The (110) facet of tetragonal F$_{6}$MgZn$_{2}$ in P4$_{2}$/mnm (top layer 3 F, then Mg$_{2}$Zn$_{4}$F$_{6}$) was studied in r2SCAN, where its filled surface states above valence top equals 0.67 eV and its tensile surface stress averaged over directions equals 0.5 N/m.
Within r2SCAN, the (01-1) surface of AgTiF6 in P-1 (ending in F over 2 F) is found to have a tensile surface stress averaged over directions of 0.1 N/m.